Simulation summary

A surface Mg atom (bonded to 5 O, and to F of the adsorbate; 0.1 Å above the adsorbate-free surface's top heavy atom) beside reacted NF3 (split into FN (on Mg and O) and 2 × F (on Mg)) on clean (100) surface of MgO (coverage 0.71 per nm²) was studied in PBEsol ΔSCF on r2SCAN+rVV10 geometries (remark: its lab check passed, but had no case like this; other products may be lower), where its Mg 2p3/2 chemical shift referenced to the substrate's own Mg 2p3/2 line equals 0.97 eV.